Ru2PtNiAl4 (11-20) surface [R-3m, rhombohedral], film 10.5 angstroms in thickness by DFT-PBEsol → surface energy per unit area 2.01 J m-2
Sr2WO5 [C2, monoclinic] by LAK (remark: doubtful) → conduction-band effective mass 2.88 m0